[rVV10] BaBi4O6Br2 (space group #139): E_f = -1.6 eV/atom
[SevenNet-l3i5 (machine-learned potential)] Ti2MoGe6 (space group C222), +1% biaxial strain in the (001) plane, other dimensions held: E(ε) − E(0) = 2.904 meV per atom, ⟨σ∥⟩ (tension positive) = 2.842 GPa
[HSE] Nb4Co3Ni3Cu2 (space group Pm), -1.6% biaxial strain in the (001) plane (remark: doubtful: this method may have relaxed the cell to another structure than the given one): electronic density of states near the Fermi level (within about 0.4 eV) = 0.789 states/eV per atom
[GGA-PBEsol] ZrTi3Co2Ge2 (space group Pm): E_f = -0.6 eV/atom
[WC] CaTi2O4 (space group Cmcm), +3% shear strain between [100] and [001]: electronic density of states near the Fermi level (within about 0.4 eV) = 0.436 states/eV per atom
[MS1] WSnO4 (space group #52), +2.4% shear strain between [010] and [001] (remark: doubtful: the differences between the cells may be largely numerical noise or rounding): calculated band gap Eg = 1.5 eV [observed: unstrained WSnO4 (α, orthorhombic, Pnna): band gap 1.7 eV]
[HSE] BaCaCo2O8 (space group #5): maximum local spin moment = 0.983 μB
[PET-MAD-S 1.6 (machine-learned potential)] Zr3AlP (space group #63): E_f = -0.9 eV/atom
[HSE06+D3] ZnAs2Te (space group #160), -0.5% biaxial strain in the (0001) plane (remark: doubtful: the result may have an error that comes from the set-up or the analysis): conduction-band effective mass = 0.33 mₑ
[GGA-PBEsol] Cd2MnPN4 (space group #42): Hill shear modulus = 62.50 GPa, Young's modulus (Voigt–Reuss–Hill average) = 166.5 GPa, Γ-point frequency of the computational cell's topmost phonon branch = 843.3 cm⁻¹, maximum local spin moment = 3.184 μB, Hill-averaged Poisson ratio = 0.332, polycrystalline P-wave velocity = 6.316 km s⁻¹
[optB88-vdW] BaCu2SiTe4 (space group #23) (remark: doubtful: it includes the strain energy of another functional's geometry): E_f = -0.4 eV/atom
[HSE] BaCaPH (space group #186): calculated min. direct gap = 2.534 eV, hole conductivity effective mass (directional harmonic mean) = 1.630 mₑ
[HSE] FePdS2 (space group #187): K0 = 71 GPa
[rev-vdW-DF2] TiSn2S2Te2Se2 (space group #12), -3% biaxial strain in the (100) plane (remark: doubtful): E(ε) − E(0) = 9.978 meV per atom
[GGA-PBEsol] AgCd2GaO4 (space group #42): electronic density of states near the Fermi level (within about 0.4 eV) = 0.267 states/eV per atom
[r²SCAN] TlHgSbBr6 (space group P312): Debye temperature (elastic) = 91.03 K